Crystal & Space group & Case & Theory & Remark & Result \\
\hline
gaseous [InF3]2 & - & name: indium trifluoride dimer & binary-encounter-Bethe (BEB) theory on Hartree-Fock orbitals with an ωB97M-V threshold & not checked against measurements; its ionization threshold is unsure & maximum total EI cross section 12.1 Å²; electron energy at the ionization cross section maximum 128 eV \\
interstitial B at the coincidence interface of Al3Sc(111) with Ti-terminated TiN(111) & - & one solute atom per 0.87 nm², matched at 1:4 surface cells, rotated by 0°, TiN strained by -3.4% and -3.4% & DFT (PBEsol) & the same calculation in r2SCAN missed its lab check; an idealized interface, with no sites tried inside the TiN; the conductor would break within itself first & Rice-Wang embrittlement energy per solute atom, signed negative for embrittlers and positive for cohesion enhancers, solute ending up on the TiN fracture surface -0.31 eV \\
otherwise clean Si(001)-2×1 & - & reaction GeH2C4H9* → GeH2* + H* + CH2C(CH3)2(g) (β-hydride elimination; the group's β H atom goes to a surface Si atom that is three or more bonds from its site) at the two atoms of one dimer (Si-GeH2C4H9 and Si-H), 2.36 nm² cell & rev-vdW-DF2//r2SCAN+rVV10 & not checked against measurements & energy of reaction to the separated products 1.88 eV \\
a-InGaZnO$_4$ model prepared by cooling at 3 K/ps & - & Zn atom (bonded to 4 O; to 5 O without the defect; 2.55 Å from the defect) at an O vacancy holding two H (charge +2; as one H on metal and a hydroxyl; the missing O was bonded to 3 In and 1 Zn; nearest metals In at 2.1 Å, In at 2.1 Å, In at 2.6 Å, Zn at 2.7 Å and Ga at 3.2 Å) & r2SCAN meta-GGA & such values missed their lab check; a learned potential made the glass & ⁶⁷Zn C_Q 25.9 MHz; asymmetry parameter of the nuclear quadrupole interaction 0.76 \\
gaseous ReBr2 & - & name: rhenium dibromide & ωB97M-V//ωB97X-D3(BJ) & - & Br 4p character of the vertically ionized orbital 56 %; Re 5d character of the vertically ionized orbital 43 %; rms radius of the orbital vacated by ionization without geometry relaxation 2.2 Å \\
glassy SiO$_2$ & - & one NH3 molecule, at one cell's lowest site, centred 2.48 Å from the nearest atom of the undisturbed glass, closest contact N to Si 2.03 Å, at rest & r2SCAN+rVV10 & a learned potential made the glass & highest harmonic frequency of the guest (host atoms fixed) 3510 cm⁻¹; ω$_{harm}$ of the guest (2nd highest mode, fixed host) 3500 cm⁻¹; 3rd highest guest harmonic frequency in the frozen-host approximation 3400 cm⁻¹; 4th largest harmonic wavenumber of the guest species with the host immobilized 1630 cm⁻¹; 5th largest harmonic wavenumber of the guest species with the host immobilized 1620 cm⁻¹; 6th largest harmonic wavenumber of the guest species with the host immobilized 1300 cm⁻¹ \\
clean Ru(0001) & - & C atom (bonded to H, 2 C and Hf, and to Ru of the surface) of intact adsorbed HfCp2Cl2, coverage 0.99 per nm² & r2SCAN+rVV10 & at best metastable, as a reacted form is lower & bonded C–H distance 1.13 Å; C–C bond length 1.42 Å; bonded C–Hf distance 2.58 Å; C–Ru(surf) bond length 2.47 Å; height h above the top non-H atom of the adsorbate-free slab 2.5 Å \\
the reaction 3 Mo(C6H6)2(g) + 6 SiH2I2(g) → Mo3Si(s) + 6 C6H6(g) + SiI4(g) + 4 SiI2(g) + 6 H2(g) & - & - & ωB97M-V with measured sublimation enthalpies and rev-vdW-DF2's formation energy of the solid & this method missed its lab check & Δ$_r$H(298 K) -2.12 eV \\
decomposition of adsorbed SiHN(C(CH$_3$)(NCH$_3$))(CH$_3$) to adsorbed SiN(C(CH$_3$)(NCH$_3$))(CH$_3$) and adsorbed H over Ir(111) & - & - & RPBE//rev-vdW-DF2 & not checked against measurements & energy of reaction with all species adsorbed separately -0.26 eV \\
β-Si3N4 & P63/m & Sb on N's site, charge -2, on the N site with 3 Si at 1.73 to 1.74 Å & r2SCAN meta-GGA & - & QTAIM charge of a single Si atom 1.8 Å away from the defect centre 1.46 e; QTAIM charge of a single Si atom 1.9 Å away from the defect centre 2.13 e; QTAIM charge of a single Si atom 2.0 Å away from the defect centre 2.04 e; QTAIM charge of a single N atom 2.8 Å away from the defect centre -2.31 e; 2-atom average QTAIM charge for the lower-valued of 2 kinds of N site 2.9 Å from the defect centre -2.31 e; partial charge q from Bader analysis of one N atom 2.9 Å away from the defect center, the higher in signed value of 2 types there -2.20 e \\
HfO$_2$($\bar{1}$11) (monoclinic, hydroxylated, 2.3 terminal OH nm⁻² + 2.3 bridging OH nm⁻²) & - & I atom (in HHfI2O; bonded to Hf, and to Hf of the surface; accepting an H bond from O) of the adsorbed product of the step O-HfI3* + H2O → O-HfI2(OH)* + HI (earlier: HfI4 binds at O-H and loses I as HI), coverage 0.76 per nm² & r2SCAN ΔSCF on r2SCAN+rVV10 geometries & not checked against measurements; the product may have lower forms & I 3d5/2 binding energy shift relative to I bonded to Hf in gas-phase HfI$_4$ -2.04 eV; initial-state component of the I 3d5/2 binding energy shift with respect to I bound to Hf in gaseous HfI$_4$ -1.05 eV; I 3d5/2 final-state shift (screening part only) vs. Hf-bonded I in HfI$_4$(g) -0.99 eV \\
overlayer of F atoms on ε-TaN(10$\bar{1}$1) (N termination) & - & 1.12 nm² cell & RPBE//rev-vdW-DF2 & not checked against measurements; the surface itself rearranges; at best metastable in rev-vdW-DF2; lies above a mixture of thinner and denser layers in rev-vdW-DF2 & E$_{form}$ per adsorbate (mean, 16.1 nm⁻², F$_2$(g) reference) -3.51 eV \\
amorphous mixed oxide of indium, gallium and zinc in the atomic proportions 4:1:1 & - & In atom (neighbours O at 2.06, 2.08, 2.12, 2.27 and 2.50 Å; nearest metal In at 3.19 Å; 2.26 Å from the defect) at an O vacancy (charge +1; the missing O was bonded to 3 In and 1 Zn; nearest metals In at 2.0 Å, In at 2.3 Å, Zn at 2.4 Å, In at 2.4 Å and Zn at 3.2 Å) & LAK on r2SCAN geometries & a learned potential made the glass; it may ionize in a larger cell; this form is never the stable one in HSE06 & integrated s spin density within the atom's PAW sphere 0.011 electrons; atomic p spin population (PAW sphere) 0.004 electrons; spin-up minus spin-down d occupation in the atom's PAW sphere 0.005 electrons \\
gaseous Zr(NH2)2(NMe2) & - & name: diamido(dimethylamido)zirconium & binary-encounter-Bethe (BEB) theory on Hartree-Fock orbitals with an ωB97M-V threshold & not checked against measurements; Hartree-Fock's electronic state may differ from DFT's & total EI cross section (50 eV) 17.2 Å²; total EI cross section (70 eV) 18.1 Å²; total EI cross section (100 eV) 17.6 Å²; total EI cross section (200 eV) 14.0 Å²; total EI cross section (500 eV) 8.22 Å²; total EI cross section (1000 eV) 4.99 Å² \\
gaseous CH2CHNCH2 & - & - & PBE0-D3(BJ) & - & molecular dipole moment 1.48 D; ε$_{HOMO}$ -7.36 eV; theoretical HOMO-LUMO gap 6.05 eV; zero-point energy 192.6 kJ/mol; standard molar entropy S°_m(298 K) 279 J/(mol K) \\
the gas-phase dissociation As2H4 → AsH2 + AsH2 & - & parent molecule: diarsane & PBE0-D3(BJ)//ωB97X-D3(BJ) & not checked against measurements & bond dissociation energy at 0 K 2.08 eV \\
RuAl(110) at zero adsorbate coverage & - & etch step CHF3(g) → CHF2 (on 2 Ru) + F (on 1 Al and 1 Ru) (CHF3 breaking its C-F bond), 1.00 nm² cell & transition-state theory on r2SCAN+rVV10 & not checked against measurements; a lower path may exist; r2SCAN+rVV10's magnetism here may be an artefact & log10 of the reaction rate per free site (s⁻¹) from the gas at 1 Torr and 25 °C -14.3; log10 of the reaction rate per free site (s⁻¹) from the gas at 1 Torr and 250 °C -6.6; log10 of the reaction rate per free site (s⁻¹) from the gas at 1 Torr and 600 °C -2.2; log10 of the rate constant (s⁻¹) from the adsorbed state at 25 °C -8.1; log10 of the rate constant (s⁻¹) from the adsorbed state at 250 °C 1.1; log10 of the rate constant (s⁻¹) from the adsorbed state at 600 °C 6.1 \\
3R-MoS2 & R3m & interstitial Co & HSE06 hybrid DFT & a lower state may be missing; a charge may not be stable; this method missed its lab check & highest stable charge state 2 e \\
gaseous GeMe2Br2 & - & name: dibromodimethylgermane & ωB97M-V without VV10//ωB97X-D3(BJ) & - & dipole moment μ 2.99 D \\
zinc-blende GaSb & F$\bar{4}$3m, No. 216 & H dopant on a Sb site (H$_\text{Sb}$), charge -2, H relaxed off the site, like an interstitial beside a vacancy, no free-carrier scattering, 1e20 defects/cm³ & r2SCAN + T-matrix and Boltzmann transport & this method missed its lab check on dopants that give free carriers; the defect's scattering is probably a little low; rough, as an atom is too loosely held to be harmonic & lattice thermal conductivity κ$_L$ at 300 K including only the force-constant perturbation of the defect 8.15 W/(m K) \\
orthorhombic PtF$_6$ & - & - & optB88-vdW//rev-vdW-DF2 & not checked against measurements; open d shells are described poorly without a U & harmonic formation free energy at 200 °C relative to solid Pt and gaseous F$_2$ at 1 bar -0.895 eV atom⁻¹; harmonic formation free energy at 300 °C relative to solid Pt and gaseous F$_2$ at 1 bar -0.832 eV atom⁻¹; harmonic formation free energy at 400 °C relative to solid Pt and gaseous F$_2$ at 1 bar -0.769 eV atom⁻¹ \\
isolated slab with 3 metal-atom layers built from bulk P21/c ZrO$_2$ in the ($\bar{1}$11) orientation & - & with 4 H2O taken up on each face per 44 Å² cell & r2SCAN on r2SCAN+rVV10 geometries & not checked against measurements; some molecules are loosely bound and turn easily; sensitive to the arrangement of H & size of the vacuum-level shift from one face to the other 0.92 eV \\
the aqueous cleavage of the Si-N bond of Si(NH2)2(OH)-NHSiH3 (a cluster model of silicon nitride) by H3PO4 & - & 3 further explicit waters, etchant at 1 mol/L, associative path & ωB97M-V/C-PCM//B3LYP-D4 & this method missed its lab check & ΔG$_{PC}$ relative to isolated reactants (T = 25 °C) -87.5 kJ/mol \\
single W vacancy in amorphous W$_2$N & - & mean over sites & r2SCAN meta-GGA & not checked against measurements; a learned potential made the glass; sites were chosen for an easy hop of the host's atom & vacancy migration energy by exchange with an adjacent W atom 1.68 eV \\
alpha-Al$_2$O$_3$ & R$\bar{3}$c, No. 167 & S dopant on an O site (S$_\text{O}$), net spin 0 μB at charge +2 and 1 μB at charge +1 & r2SCAN meta-GGA & one charge is never the lowest (negative U); a lower electronic state was found; such values missed their lab check & ΔE$_{rel}$ at q = +2, initial geometry q = +1 1.59 eV; ΔE$_{rel}$ at q = +1, initial geometry q = +2 3.38 eV \\
the gas-phase ion-pair formation e⁻ + CrOCl3 → CrOCl2⁺ + Cl⁻ + e⁻ & - & - & ωB97M-V//ωB97X-D3(BJ) & not checked against measurements & thermochemical reaction threshold ΔE(0 K) 9.11 eV \\
clean Cu(111) & - & C atom (bonded to H, C and N; 3.0 Å above the adsorbate-free surface's top heavy atom) of intact adsorbed imidazole, coverage 1.14 per nm² & r2SCAN on r2SCAN+rVV10 geometries & - & ground-state q$_{Bader}$(C) 0.46 e \\
Al-terminated CsCl-type NiAl(100) roughened by a half-monolayer strip of its own atoms between two straight steps & - & steps about 14.3 Å apart, 82 Å² surface cell & PBEsol + Boltzmann transport & the same calculation in r2SCAN missed its lab check on pure metals & diffuse scattering fraction 1 - p (0 for specular scattering) 0.512; excess resistivity × film thickness per surface, thick-film limit, mean over current directions 5.87 μΩ cm nm; excess resistivity–thickness product per surface in the thick-film limit, with current along the [010] step edges 4.71 μΩ cm nm; per-surface coefficient of the 1/thickness term in thick-film resistivity along [001], across the steps 7.04 μΩ cm nm \\
beta-Ga$_2$O$_3$ & - & Mn dopant on a Ga site (Mn$_\text{Ga}$), charge +1, spin 3/2, on the Ga site with 6 O at a mean 2.00 Å, about Cs symmetry, nucleus: Mn with 6 O at 1.87 to 1.97 Å, part of the defect and with the most spin & HSE06 hybrid DFT & transition-metal guests' couplings missed their lab check; the orbital term is left out, and may be large & isotropic ⁵⁵Mn HFC a$_{iso}$ -123 MHz; A$_{aniso}$(⁵⁵Mn) (A∥ = A$_{iso}$ + 2A_aniso) 3.96 MHz \\
SrSnO$_3$ (perovskite) & - & (110) film at +2% biaxial strain, space group Pnma, pseudocubic axes a ≤ b & DFT-LDA & not checked against measurements & lattice constant a 4.008 Å; b 4.008 Å; length of lattice vector c 4.086 Å; V/Z 65.58 Å3; mean angle subtended at a shared anion by adjacent octahedral cations 155.5 deg; maximum lattice angle deviation from 90° 2.3 deg \\
Mo & Im$\bar{3}$m, No. 229 & Ti-N pair (Ti on Mo's site and interstitial N), 108-site supercell, 3.52 Å apart, sharing 2 host neighbours, N beside 6 Mo & r2SCAN meta-GGA & not checked against measurements; the interaction reaches far, so further shells and periodic images may matter & binding energy (positive for attraction) 0.085 eV \\
the reaction Co(CO)4* → Co(CO)3* + CO* on Co(0001) & - & - & RPBE//rev-vdW-DF2 & a ligand is bound by another atom than usual; it probably has a faster way to split; further bonds break past the saddle & forward activation barrier from the adsorbed reactant 0.06 eV \\